Simulation summary

At the r2SCAN level, IrAl (CsCl prototype), Σ5 (310)[001] symmetric tilt GB, Mn on Ir site (1 solute atom per 0.85 nm²) (remark: not checked against measurements) shows a ΔE_seg for the lowest-energy segregation site, bulk IrAl substitutional reference (negative = attractive) of -0.17 eV.